cubic antiperovskite Sr<sub>3</sub>SiO was studied in PBEsol, where its formation energy equals -1.37 eV atom⁻¹.
Ta<sub>2</sub>Re<sub>2</sub>STe<sub>7</sub> (space group P3m1, trigonal) (in the V<sub>2</sub>Re<sub>2</sub>STe<sub>7</sub> lattice) was studied in HSE06, where its magnetic moment per atom equals 0.14 μ_B/atom.
Li<sub>2</sub>InGaSSe<sub>3</sub> (space group P1, triclinic) was studied in LDA, where its calculated minimum direct band gap equals 1.939 eV.
Within r²SCAN, Sc<sub>3</sub>Rh<sub>2</sub>Pt (space group P4/mmm, tetragonal) is found to have a formation energy of -1.17 eV atom⁻¹.